Computed values

Hf3S3TeSe2 in P31m was studied in DFT (PBEsol) (remark: doubtful: it includes the strain energy of another functional's geometry), where its enthalpy of mixing ΔH_mix from the P3m1 end members HfSSe and HfSTe equals 4.237 meV per atom.